DFT results

According to r²SCAN+rVV10, Mn3Cr4As2Te6 (R-3m, No. 166) has a calculated energy gap of 0.00 eV.

According to HSEsol, RbAg2As (I4_1/amd, No. 141) has a calculated energy gap of 1.02 eV.

At the GW (G0W0 from HSE06) level, Ca2As (I4/mmm) (start: HSE06) shows a calculated energy gap of 0.85 eV.

At the r2SCAN level, Zr3Cu4Si4 (Immm, No. 71) shows a calculated energy gap of 0.00 eV.

According to HSE06, CsMgAuTe2 (Cmme) has a calculated energy gap of 2.86 eV.

At the r²SCAN+D4 level, rhombohedral MoS2 shows a calculated energy gap of 1.03 eV.

According to HSE06, Ag2SrSiTe4 (I-42m, No. 121) has a calculated energy gap of 0.57 eV.

At the HSE06 level, TlAg3Te2 (C2/m, No. 12) shows a calculated energy gap of 0.90 eV.

According to r²SCAN+U, CaMnO2 (R-3m, No. 166) has a calculated energy gap of 3.07 eV.

According to r²SCAN+U, Na2CuNiO4 (C2/m, No. 12) has a calculated energy gap of 0.84 eV.

According to HSE06, Y2CI2 (R-3m, No. 166) has a calculated energy gap of 1.17 eV.

According to HSE06, Pb4Hg3Br10 (I422, No. 97) has a calculated energy gap of 2.13 eV.